First-principles data

Q: What does rev-vdW-DF2 give for COOH adsorbed on the Mo(321) surface precovered with 1.2 × 10^14 C6H6/cm² (A = 1.67 nm²)?
A: The minimum adsorbate–surface O–Mo distance is 2.19 Å, the minimum adsorbate–surface C–Mo distance is 2.12 Å, the longest O-C bond length in the adsorbate is 1.36 Å and the d(O–H) in the adsorbate is 0.98 Å.